SiH (space group P-3m1), -3% biaxial strain in the (0001) plane / rev-vdW-DF2 / average electron effective mass 0.30 m_0